free-standing wurtzite (P6_3mc) AlN(0001) slab with 6 cation layers, 2 H⁺ on the negative surface balanced by as many OH⁻ on the positive surface, adsorbed in a 33 Å² (2×2) cell by r2SCAN+rVV10 (remark: not checked against measurements; includes the effect of the field from its faces' net charge) → excess stress per surface in the direction of the 6.20 Å cell edge (positive values tensile) -0.56 N/m, surface excess stress per side of the slab, at right angles to the 6.20 Å cell axis (negative if compressive) -2.49 N/m, magnitude of the excess stress σxy per face (x along the 6.20 Å cell edge) 0.11 N/m